Calculated properties

Calculations on Mn2VO9 (P2_1, no. 4) with r2SCAN+U+rVV10 and HSE06 yield an elastic tensor component C44 of 11.1 GPa, an elastic tensor component C55 of 33.5 GPa, an elastic tensor component C66 of 14.7 GPa, an elastic tensor component C15 of 10.2 GPa, an elastic tensor component C25 of -0.8 GPa and an elastic tensor component C35 of -3.9 GPa.
Calculations on ScNb3(PO4)6 (R3) with DFT (r2SCAN) yield an elastic tensor component C11 of 147 GPa, an elastic tensor component C12 of 40.4 GPa, an elastic tensor component C13 of 49.0 GPa, an elastic tensor component C33 of 63.9 GPa, an elastic tensor component C44 of 51.0 GPa and an elastic tensor component C14 of -12.2 GPa.